Calculated properties

compound  space group  case  method  remark  result
Y4ZnGa3  Imm2, no. 44  -  r2SCAN+SOC  doubtful: it includes the strain energy of another functional's geometry  ΔH_f -0.67 eV per atom
Y4CuSeS2  P2/m, no. 10  Ta substituting for Y (next to 2 Cu, 3 S and 1 Se), substituted fraction x = 1/16  r2SCAN+SOC  doubtful: it includes the strain energy of another functional's geometry  substitutional energy 3.07 eV
Ca2IrAgC  P4/mmm, no. 123  -  DFT (LDA)  -  electronic DOS in a window of about ±0.4 eV centered on the Fermi energy 0.373 states/eV per atom
Rh3Cu5  R-3m, no. 166  -  optPBE-vdW  -  electronic DOS in a window of about ±0.4 eV centered on the Fermi energy 0.916 states/eV per atom